{"compound": "Ba₄SbTe₂Br", "space_group": "I4/mmm, No. 139", "system": "(1 0 0) face, slab thickness = 10.3 Å", "method": "LDA", "remark": "doubtful: it includes the strain energy of another functional's geometry", "surface energy [J/m2]": 0.4}
{"compound": "L12 TiRh₃", "system": "(1 1 1) face, slab thickness = 8.8 Å", "method": "optB88-vdW", "remark": "doubtful: it includes the strain energy of another functional's geometry", "surface energy [J/m2]": 2.4}
{"compound": "Y₆BSe₃S₂", "space_group": "C2/m, No. 12", "system": "(0 1 0) face, slab thickness = 11.7 Å", "method": "rev-vdW-DF2", "remark": "doubtful: it includes the strain energy of another functional's geometry", "surface energy [J/m2]": 1.1}
{"compound": "WCo₈", "space_group": "I4/mmm, No. 139", "system": "(0 0 1) face, slab thickness = 3.5 Å", "method": "MACE-MPA-0 (machine-learned potential)", "surface energy [J/m2]": 2.7}